DFT results

## Cs3CoH6 (Fm-3m, no. 225)
MS-B86bl results
electron band mass: 0.61 m₀

## ZnVO3 (Cmcm, no. 63)
PBEsol results
electron band mass: 1.50 m₀

## Ag2HgSI2 (Cmc21, no. 36)
MGGAC results
electron band mass: 0.30 m₀

## Ag5F3Br2 (C2/m, no. 12)
r²SCAN results
electron band mass: 0.29 m₀

## TaGaOCl4 (C2, no. 5), nanosheet, 2 layers
HISS+SOC results
electron band mass: 0.73 m₀

## MnS2O6F2 (P-3)
HISS results
electron band mass: 0.58 m₀

## BiSb3Te3S3 (Pm, no. 6)
PBEsol results
electron band mass: 0.17 m₀

## KSnH (P21/m, no. 11)
sX-LDA results
electron band mass: 0.13 m₀

## Li2AgAsSeS3 (Cm, no. 8)
PBEsol results
remark: doubtful
electron band mass: 0.42 m₀

## RbMgBi (P4/nmm, no. 129)
PBEsol results
electron band mass: 0.06 m₀

## aluminum thiophosphate (C2/m, no. 12)
r²SCAN+D3(BJ) results
electron band mass: 0.59 m₀

## NaLi2Ca6N3Te3 (C2/m, no. 12)
r²SCAN results
electron band mass: 0.35 m₀